Calculated properties

## tetragonal Mo3Nb (space group No. 123)
optB86b-vdW results
E_f: -0.1 eV/atom

## hexagonal Ir3Nb (space group No. 194)
DFT-LDA results
remark: doubtful: it includes the strain energy of another functional's geometry
E_f: -0.6 eV/atom

## cubic GaGd3O (space group No. 221)
r2SCAN meta-GGA results
E_f: -1.5 eV/atom

## hexagonal AuIn (space group No. 194)
r2SCAN+D3(BJ)-ATM results
E_f: -0.3 eV/atom
measured: AuIn (phase not stated): formation enthalpy = -10.8 kcal/mol (298.15 K)